DFT results

SevenNet-0 (machine-learned potential) predicts that a Cl-on-P substitution in SrPdP [I41md, tetragonal] (substituted fraction x = 1/10) has a ΔE_sub of -0.49 eV.
HSE06+D3(BJ) predicts that Y substituting for Hf in Hf2ZrTiSe8 [P2/m] (1 in 6) (remark: doubtful: it includes the strain energy of another functional's geometry) has a ΔE_sub of -0.06 eV.